DFT results

Q: What does r2SCAN, averaged at 300 K give for AuScO2 (space group No. 194)?
A: The average hole effective mass is 0.71 m0.

Q: What does hybrid DFT (HSE06) give for Rb2BaTa2O7 (space group No. 139)?
A: The theoretical E_g is 3.6 eV.

Q: What does at 0 K, r2SCAN give for LiBaIrH6 (space group No. 216)?
A: The largest clamped electro-optic coefficient is 8.26 pm/V, the maximum clamped electro-optic figure of merit n³r is 62.5 pm/V and the clamped n³r/ε in the optimal direction (ε parallel to the applied field) is 3.42 pm/V.

Task: estimate the r2SCAN, for the best-conducting or the mean polarisation result for Li5Pt3B (space group No. 189).
Answer: photon energy at which the interband ε_2 reaches 1 for the best-conducting or the mean polarization 0.49 eV and lowest plasmon energy (best-conducting or mean polarization) 1.50 eV